Compound & Symmetry & Case & Functional & Result \\
\hline
Ge4Mo3Si4Ta & Pm, no. 6 & As substituting for Si (next to 3 Ge, 3 Mo, 2 Si and 2 Ta), 1 in 8 & r²SCAN & substitution energy -0.03 eV \\
Al7Ti & P2/m, no. 10 & neutral interstitial N atom, 32-atom cell & HSE06 & near-Fermi-level density of states (DOS, window half-width ≈ 0.4 eV) 0.372 states/eV per atom \\
PdS6Ta2 & C2/m, no. 12 & Fe substituting for Pd, 1 in 5 & LDA & near-Fermi-level density of states (DOS, window half-width ≈ 0.4 eV) 0.226 states/eV per atom; near-E_F spin polarization -37.18 %; net spin magnetisation per cell 2.201 Bohr magnetons; maximum local spin moment 2.129 Bohr magnetons \\
In4P3As & P3m1 & - & GGA-PBEsol & C33 124.5 GPa; C44 24.83 GPa; Poisson's ratio (Hill) 0.295; estimated Vickers hardness (empirical correlation) 4.559 GPa; isotropic aggregate V_P 4.561 km s⁻¹; transverse elastic wave velocity in the polycrystal 2.458 km s⁻¹ \\